Simulation summary

- Sc₃ZrP₃ [P2₁3]: DFT-r2SCAN G-modulus 60.6 GPa, E 155 GPa, Poisson ratio (ν) 0.28, density ρ 4.25 g/cm3, bulk modulus (K) 115 GPa, universal anisotropy index A^U 0.34
- Ba₃SrTe₄ [Cmmm]: r2SCAN+rVV10 C11 58.1 GPa, C12 9.4 GPa, C13 32.7 GPa, C22 81.4 GPa, C23 9.4 GPa, C33 57.8 GPa
- Ba3Pb(SO4)4 [Pm]: DFT-r2SCAN V/N 14.2 A^3/atom
- Rb₂Na₂CmO₄ [C2/m]: DFT-r2SCAN hole effective mass along the b axis 2.3 m_0
- CaScZrPt₂ [I4̄m2]: DFT-r2SCAN imaginary part of the dielectric constant due to interband transitions at 0.5 eV 60, imaginary part of the dielectric constant due to interband transitions at 0.75 eV 36, imaginary part of the dielectric constant due to interband transitions at 1 eV 19, imaginary part of the dielectric constant due to interband transitions at 1.25 eV 13, imaginary part of the dielectric constant due to interband transitions at 1.5 eV 15, imaginary part of the dielectric constant due to interband transitions at 2 eV 13
- KCu₃O₂(AsO₄)₂ [C2/m]: DFT-r2SCAN C44 15.7 GPa, C55 25.6 GPa, C66 11.5 GPa, C15 7.2 GPa, C25 1.1 GPa, C35 3.0 GPa
- HfPd₉Sb₂ [P4/mmm]: DFT-r2SCAN formation energy -0.53 eV atom⁻¹
- InAlF₆ [R3̄]: DFT-r2SCAN mean net atomic charge of In from Bader analysis 2.27 e, mean net atomic charge of Al from Bader analysis 2.65 e, mean net atomic charge of F from Bader analysis -0.82 e
- Ca2PdAs2 [C2/m]: DFT-r2SCAN distance between the nearest palladium and arsenic atoms 2.49 angstrom, distance between the nearest calcium and arsenic atoms 2.93 angstrom
- DyFe₂Ge₂ [I4/mmm]: DFT-r2SCAN μ_Fe (excl. 4f moments) 2.76 Bohr magnetons, μ_Ge (excl. 4f moments) -0.05 Bohr magnetons
- Mg₃Ir₄Ga₄ [Immm]: DFT-r2SCAN average interband ε₂ between 800 and 2500 nm 39
- CsNaAu [I4/mmm]: DFT-r2SCAN density of electronic states at ε_F 0.35 per eV per atom
- Ba₅ZnIn₂ [Pbam]: DFT-r2SCAN Ba 5d partial density of states at the Fermi level per eV per Ba atom 0.52, Zn 3d partial density of states at the Fermi level per eV per Zn atom 0.005, In 5s partial density of states at the Fermi level per eV per In atom 0.022, In 5p partial density of states at the Fermi level per eV per In atom 0.62
- Ag₂MgInSe₄ [I4̄]: r2SCAN+rVV10 quadrupole asymmetry parameter for selenium 0.75
- Sc₂ZnIn₂ [Amm2]: DFT-r2SCAN reflectivity (450 nm) 48 %, reflectivity (550 nm) 48 %, reflectivity (633 nm) 49 %, reflectivity (650 nm) 49 %
- RaTl₂Po₂ [R3̄m]: r2SCAN+rVV10 shifted to the HSE06 gap computed absorption threshold measured from the band-gap energy 0.33 eV, direct absorption onset at α = 10 μm⁻¹ 2.29 eV, optical absorption coefficient for vertical transitions at a wavelength of 589 nm 3.1 per μm, ideal solar conversion efficiency of a 0.5 micron thick PV cell without phonon-assisted absorption 17.9 %